Computed values

r2SCAN+U predicts that monoclinic Bi$_{2}$CuO$_{3}$(SO$_{4}$) (space group C2/c) has an E$_{f}$ of -1.45 eV atom⁻¹.